| compound | symmetry | system | experiment | theory | remark | result |
|---|---|---|---|---|---|---|
| Ga2Te3 | I41md | P substituting for Te (2-fold site), 1 in 18 | undoped Ga2Te3 (sphalerite, F-43m): band gap 1.35 eV (298 K) | HSE06 | - | theoretical largest eigenvalue gap in the neighborhood of the Fermi level 0.716 eV; theoretical occupied-unoccupied gap 0.716 eV; total spin magnetic moment of the cell 1 Bohr magnetons; largest single-site spin moment (m_max) 0.480 Bohr magnetons |
| K4Cu2SbBi | Amm2 | Se_Sb center, 1 in 4 | - | PBEsol | doubtful | total spin magnetic moment of the cell 0.230 Bohr magnetons; largest single-site spin moment (m_max) 0.010 Bohr magnetons |
| intermetallic ZrBi | P4/nmm | (100) surface plane, 11.9 Å film | - | r2SCAN | - | surface energy σ 1.23 J m-2 |
| Hf2ZrRu9C3 | P-3m1 | - | - | SevenNet-l3i5 (machine-learned potential) | - | polycrystalline shear modulus in the Voigt-Reuss-Hill approximation 76.77 GPa; Young's modulus E in the Hill approximation 209.5 GPa; highest zone-center phonon frequency of the computed cell 512.3 cm⁻¹; ΔH_mix relative to HfRu3C (Pm-3m) and ZrRu3C (Pm-3m) 0.533 meV atom⁻¹; polycrystalline Poisson's ratio ν (Hill average) 0.365; aggregate compressional wave velocity VP 5.659 km/s |
| TiSi2C3 | P3m1 | (11-20) surface plane, 9.4 Å film | - | PBEsol | - | E_vac − E_CBM 3.99 eV |
| In2GaPSb2 | I-4m2 | (100) surface plane, 8.7 Å film | - | r2SCAN+SOC | doubtful: it includes the strain energy of another functional's geometry | surface energy σ 0.51 J m-2 |
| Ir7Cd | Immm | - | - | r2SCAN | - | volume 14.7 Å³/atom |
| α-CuInSe2 | - | S_Se center, 1 in 16 | - | AM05 | doubtful: it includes the strain energy of another functional's geometry | substitution energy E_sub -0.11 eV |
| calcium iron nitride Ca6FeN5 | P6_3/mcm | neutral Fe_Ca center, 24-atom cell | - | r2SCAN+rVV10 | doubtful: the cells may differ in a second way, such as a distortion that only some of them made, so their differences needn't come from the stated change | average DOS within approximately ±0.4 eV of the Fermi level 0.156 states/eV per atom |
| intermetallic V5Cr | Cmmm | - | - | mBEEF | - | average DOS within approximately ±0.4 eV of the Fermi level 1.347 states/eV per atom |
| gold tin arsenide AuSnAs | C2 | (100) surface plane, 13.3 Å film | - | HISS | doubtful | workfunction 5.14 eV |
| Zr2InGa2 | P4/mbm | Si substituting for Ga, 25% Si | - | r2SCAN | - | average DOS within approximately ±0.4 eV of the Fermi level 0.551 states/eV per atom |
| rubidium manganese chloride RbMnCl3 | P4/mbm | - | RbMnCl3 (hexagonal, hexagonal BaTiO3 type, P63/mmc): formation enthalpy -224.7 kcal/mol (298 K, solution calorimetry) | PET-OMat-S (machine-learned potential) | not the ground state | ΔEf -1.63 eV per atom |
| NbIr4Al5 | P4/mmm | (110) surface, 8.4 Å film | - | r2SCAN | - | surface energy σ 2.12 J m-2 |
| CdAlSbTe | R3m | Zn_Cd center, 1 in 7 | - | HISS+SOC | - | theoretical largest eigenvalue gap in the neighborhood of the Fermi level 1.962 eV; theoretical occupied-unoccupied gap 1.962 eV |
| ordered In0.75Ga0.25N | R-3m | - | - | HSE12s | - | theoretical smallest direct gap 1.562 eV |